DFT results

Formula & Space group & System & Method & Result & observed \\
\hline
ScB2CO6 & P-1 & - & HSE06 & calculated minimum vertical gap between the valence and conduction bands 4.88 eV & - \\
trigonal Ca2 Li10 O7 & P-3m1, #164 & - & PBEsol, quasi-harmonic to first order & average linear thermal expansion coefficient at room temperature (PBEsol) 20.3 ppm/K; PBEsol Grüneisen parameter γ at room temperature 1.57 & - \\
Sr2MnTcO6 & P4/mmm & - & r2SCAN+U & E_form -2.5 eV/atom & - \\
rhombohedral Fe11 Si6 Y2 & R-3m, #166 & - & r2SCAN & ρ 6.34 g/cm3; E_coh 4.94 eV/atom; density of states at the Fermi level 0.572 per eV per atom & - \\
hexagonal As1 Au1 Ba1 & P6_3/mmc, #194 & - & HSE06 & calculated band-gap energy 0.0 eV & - \\
orthorhombic N1 P1 Ta2 V1 & Cmcm, #63 & - & r2SCAN & bulk modulus K 241 GPa & - \\
monoclinic Cu1 Hg1 I6 In1 & Cc, #9 & - & r2SCAN+rVV10 & volume per atom 44 Å³ per atom & - \\
tetragonal Ag2 Mg1 S4 Sn1 & P-42m, #111 & - & r2SCAN & volume per atom 24 Å³ per atom & - \\
tetragonal Br5 Ca2 Cs1 & I4/mcm, #140 & - & r2SCAN & calculated minimum vertical gap between the valence and conduction bands 4.63 eV & - \\
monoclinic ordered Cd0.5Zn0.5Cl2 & C2/m, #12 & - & r2SCAN+rVV10 & ρ 3.88 g/cm3; ΔE vs. competing phases 17 meV/atom; E_coh 2.79 eV/atom & - \\
cubic Ga1 Ni3 & Pm-3m, #221 & - & r2SCAN & net magnetization 0.2 μB per atom & Ga1 Ni3 (Pm-3m): saturation moment per atom 0.029 μB (doped with 0.1 at.% Fe; printed per Fe atom, magnetization) \\
cubic Al1 Sn1 Th2 & Fm-3m, #225 & - & r2SCAN & max. atomic moment 0.30 μB; J_s 0.14 T; modulus of the electron spin polarization P(E_F) 6 %; lowest energy among non-FM spin configurations, referenced to FM 10 meV per magnetic atom & - \\
Cs3NiO2(O2)2 & P-1 & - & r2SCAN+U & calculated minimum vertical gap between the valence and conduction bands 0.56 eV & - \\
hexagonal Co1 Ge1 Ni1 & P6_3/mmc, #194 & treated as non-magnetic & r2SCAN & ρ 9.31 g/cm3; E_coh 4.46 eV/atom; density of states at the Fermi level 0.908 per eV per atom & - \\
tetragonal Ag5 Gd1 Mg4 & P4/m, #83 & - & r2SCAN & volume per atom 19 Å³ per atom & - \\
rhombohedral F1 K3 O1 & R3c, #161 & - & r2SCAN & ρ 2.22 g/cm3; ΔE vs. competing phases 50 meV/atom; E_coh 3.08 eV/atom & - \\